intermetallic La3IrPd2Sn3 in P-62m, No. 189
functional: GGA-PBEsol
bulk elastic modulus: 101 GPa

barium gallium oxide BaGa2O4 in Ama2, No. 40, neutral Ba vacancy (V_{Ba}), 42-atom supercell
functional: DD-r²SCANH
remark: doubtful
computed largest Eg near the Fermi energy: 4.128 eV

gallium aluminum phosphide Ga4AlP5 in R3m, No. 160, (11-20) slab, 5.8 Å thick layer
functional: HSEsol
VBM depth below vacuum: 5.96 eV

tantalum vanadium nitride Ta3VN4 in P-6m2, No. 187
functional: r²SCAN+rVV10
computed energy gap between occupied and unoccupied states: 0.000 eV

Fe2NiGa inverse Heusler alloy, neutral Ga-on-Fe antisite (Ga_{Fe}) (next to 4 Fe and 4 Ni), vs. pure elements, 32 atoms/cell
functional: GGA-PBEsol
defect formation enthalpy ΔHf: -0.43 eV

IrGa2 in P-62m
functional: HSE
DOS near EF (about ±0.2 eV): 0.191 states/eV per atom

intermetallic AgCu4Al2, slab model of the (100) surface, thickness ≈ 8 Å, indices referred to the ordered cell, Ir substituted for the outermost Ag
functional: GGA-PBEsol
average nearest-neighbor distance ⟨dNN⟩: 2.476 Å
separation of the outermost nuclei along the surface normal: 6.233 Å
dNN between a substituted site and the rest of the film: 2.561 Å

magnesium vanadium aluminum carbide MgV4AlC2 in P-6m2, No. 187, neutral C vacancy (Vac_{C}), 32-atom supercell
functional: v2-sregTM
DOS near EF (about ±0.4 eV): 0.745 states/eV per atom

intermetallic Mg2Au3Bi in P4/mmm, No. 123
functional: SevenNet-0 (machine-learned potential)
enthalpy of formation: -0.41 eV/atom

sodium mercury tin selenide Na2HgSnSe4 in I-4, No. 82, (100) slab, 16.8 Å thick layer
functional: LDA
E_vac − E_CBM: 4.64 eV

Ge8SiC in Imm2, No. 44, neutral Ge vacancy (V_{Ge}) (site 7 of 8), vs. pure elements, 50 atoms/cell
functional: PET-OMAD-S (machine-learned potential)
defect formation enthalpy ΔHf: 1.39 eV

VCrCl4I2 in C2/m, No. 12
functional: rVV10
remark: not the ground state
average volume per atom: 28.0 Å^3/atom

BiSb2GaSe6 in Cm, No. 8, two-dimensional crystal, 1-layer-thick film
functional: rVV10
average nearest-neighbor distance ⟨dNN⟩: 2.674 Å
separation of the outermost nuclei along the surface normal: 7.393 Å
cell parameter a: 4.103 Å
b: 6.950 Å

BiSbTe in Pnma, No. 62, Sb-site Sn (Sn_{Sb}), substitution level 1/8
functional: r²SCAN+D3(BJ)-ATM+SOC
substitution energy E_sub: 0.38 eV

CaLaSe2 in I41/amd
functional: r²SCAN+SOC
remark: doubtful: it includes the strain energy of another functional's geometry
enthalpy of formation: -2.24 eV/atom

intermetallic PdNiCu2 in R-3m, No. 166, (10-10) slab, 4.5 Å thick layer
functional: GGA-PBEsol
work function Φ: 4.95 eV

YRuPO in P4/nmm, No. 129
functional: r²SCAN
cell parameter a: 3.964 Å
cell length c: 7.933 Å

Hg2Zn4S2Te3Se in Cm, No. 8
functional: GGA-PBEsol
average volume per atom: 26.1 Å^3/atom

Ti2MnFePt2Al2 in P-4m2, No. 115, Fe-site Ag (Ag_{Fe}), substitution level 1/4
functional: GGA-PBEsol
remark: doubtful
DOS near EF (about ±0.4 eV): 0.529 states/eV per atom
degree of spin polarisation around EF: 4.22 %
net spin magnetic moment per cell: 2.105 μB
highest spin magnetic moment among all atomic sites: 1.465 μB

double perovskite Sr2AlTaO6 in Fm-3m, No. 225, Sr-site Y (Y_{Sr}), 25% Y-doped
functional: r²SCAN+SOC
computed largest Eg near the Fermi energy: 4.334 eV
computed energy gap between occupied and unoccupied states: 0.000 eV

YRh2B2C in I4/mmm, No. 139
functional: r²SCAN
cell parameter a: 3.768 Å
cell length c: 10.35 Å
crystallographic density Dx: 7.422 g/cm^3
average nearest-neighbor distance ⟨dNN⟩: 1.917 Å
shortest interatomic distance: 1.495 Å

TiSn4S2Se8 in P3m1
functional: HSE06+D3(BJ)
computed largest Eg near the Fermi energy: 0.776 eV
computed energy gap between occupied and unoccupied states: 0.776 eV

D022 TiAl3, Al-site Pt (Pt_{Al}) (site 2 of 2), substitution level 1/27
functional: r²SCAN
substitution energy E_sub: -0.85 eV

intermetallic Ta4VMn5 in P4/mmm, No. 123, (101) slab, 5.9 Å thick layer
functional: HSE
work function Φ: 3.88 eV